Simulation summary

crystal & space group & case & functional & remark & result \\
\hline
Ir-Cu compound IrCu3 & R-3m & (11-20) slab, 6.5 Å film & DFT-LDA & - & theoretical VBM–CBM gap 0.00 eV \\
Zr-Cu-Au-In compound Zr4Cu3AuIn4 & P-43m & - & DFT (r2SCAN) & - & reflectance (589 nm) 49.70 %; RI at 589 nm 4.072; extinction coefficient κ (λ = 589 nm) 2.580; RI at 193 nm 1.412; extinction coefficient κ (λ = 193 nm) 2.376 \\
L21 AlRu2Nb & - & - & PBEsol+DMFT & - & largest paramagnetic-state d-shell local moment at long times 0.000 μB; largest equal-time local magnetic moment of any d shell 1.650 μB \\
Ta-Mo compound Ta7Mo & P2/m & neutral Mo-on-Ta antisite (site 2 of 4), 32-atom cell & hybrid DFT (HSE06) & - & density of states N(E) averaged over approximately E_F ± 0.4 eV 0.927 states/eV per atom \\
zirconium tin selenide ZrSnSe4 & Cmc2_1 & - & rVV10 & - & lowest q = 0 optical phonon frequency ν_opt (minus sign if imaginary) 21.44 cm-1 \\
AlTa4C3 MAX phase & - & Fe substitutional on Ta (3-fold site), 4.17% Fe & DFT (PBEsol) & - & density of states N(E) averaged over approximately E_F ± 0.4 eV 0.295 states/eV per atom \\
beryllium zinc sulfide BeZnS2 & Pna2_1 & (100) slab, 6.2 Å film & DFT (PBEsol) & - & theoretical VBM–CBM gap 3.11 eV \\
Ta3Mo & Pmma & - & DFT (r2SCAN) & - & E_f -0.10 eV atom⁻¹ \\
Pd-Ag compound Pd2Ag7 & P-31m & (0001) slab, 13.9 Å film & r²SCAN+SOC & - & theoretical VBM–CBM gap 0.00 eV \\
Zn3S2Se & P31m & (10-10) surface, 5.8 Å film & DFT (r2SCAN) & - & EA 3.28 eV \\
orthorhombic ZnGeN2 & Pna21 & Cu substituting for Zn, 1 in 8 & DFT (r2SCAN) & - & total magnetic moment per cell 1 μB; highest spin magnetic moment among all atomic sites 0.559 μB \\
Al4CdSb4S & R3m & - & hybrid DFT (HSE06) & - & theoretical min. direct gap 1.345 eV \\
AuCuAl & Ama2 & - & DFT (PBEsol) & doubtful & density of states N(E) averaged over approximately E_F ± 0.4 eV 0.256 states/eV per atom \\
BaZn2 & Imma & - & MS-B86bl & - & density of states N(E) averaged over approximately E_F ± 0.4 eV 0.652 states/eV per atom \\
TiAg2Ga & P4/mmm & - & DFT (r2SCAN) & - & magnetic moment per atom 0.30 Bohr magnetons per atom \\
titanium cobalt phosphide TiCoP & Pnma & (010) slab, 5.3 Å film & hybrid DFT (HSE06) & - & density of states N(E) averaged over approximately E_F ± 0.2 eV 0.413 states/eV per atom \\
barium palladium oxide BaPdO3 & C2/m & (010) slab, 5.6 Å film & hybrid DFT (HSE06) & - & theoretical VBM–CBM gap 3.15 eV \\
tin zirconium chloride SnZrCl6 & R-3 & - & hybrid DFT (HSE06) & - & lattice parameter a 6.657 Å; cell parameter along the c axis 18.24 Å \\
ScHfZr6 & Amm2 & neutral Sc interstitial, 32-atom cell & hybrid DFT (HSE06) & - & density of states N(E) averaged over approximately E_F ± 0.4 eV 0.712 states/eV per atom \\
calcium iodide & R-3m & atomically thin sheet, 1 layer & HSEsol & - & theoretical min. direct gap 5.506 eV \\
VCr3Rh20 & Fmm2 & - & DFT (PBEsol) & - & E_f -0.12 eV atom⁻¹ \\
γ-nickel orthosilicate & - & Be substitutional on Ni, 25% Be & SCAN0 & - & theoretical widest gap in the density of states around E_F 6.410 eV; theoretical energy of the lowest unoccupied state relative to the highest occupied state 6.410 eV; total magnetic moment per cell 6 μB; highest spin magnetic moment among all atomic sites 1.761 μB \\
Fe-Pt-Ni compound Fe3PtNi4 & R-3m & - & DFT (PBEsol) & - & density of states N(E) averaged over approximately E_F ± 0.4 eV 1.065 states/eV per atom; near-E_F spin polarization -51.69 %; highest spin magnetic moment among all atomic sites 2.626 μB \\
orthorhombic bismuth metasilicate & Cmc2_1 & Ge substitutional on Si, 1 in 4 & evGW0@r²SCAN & - & theoretical widest gap in the density of states around E_F 4.135 eV; theoretical energy of the lowest unoccupied state relative to the highest occupied state 4.135 eV \\
Sr-Au-Ag compound SrAuAg2 & R3m & - & DFT-LDA & without LO-TO splitting & top zone-centre optical mode 182 cm-1 \\
RbMgSb & P4/nmm & (100) surface, 17.0 Å film & TM & - & theoretical VBM–CBM gap 0.98 eV \\
yttrium aluminum silicide YAlSi & P31m & neutral vacancy on the Y sublattice, 54-atom cell & r²SCAN+rVV10 & - & density of states N(E) averaged over approximately E_F ± 0.4 eV 0.392 states/eV per atom \\
Fe4CoPdNi2 & I4mm & (100) surface, 3.6 Å film & DFT (PBEsol) & - & mean nearest-neighbour (NN) spacing 2.395 Å; slab thickness between the outermost nuclei 2.657 Å; shortest interatomic distance 2.336 Å \\
SbAsTe3 & Pnma & atomically thin sheet, 2 layers & r²SCAN+D3(BJ)-ATM & - & ionization energy 4.93 eV \\
silver mercury iodide & I-42m & (101) slab, 11.3 Å film & HSE12s & doubtful: it includes the strain energy of another functional's geometry & surface energy per unit area 0.07 J/m^2 \\
NbPt6In & P4/mmm & Ta substituting for Nb, 1 in 4 & DFT (r2SCAN) & - & substitution energy E_sub -0.28 eV \\
TiCrC & R3m & (11-20) surface, 10.3 Å film & hybrid DFT (HSE06) & - & work function φ 3.21 eV \\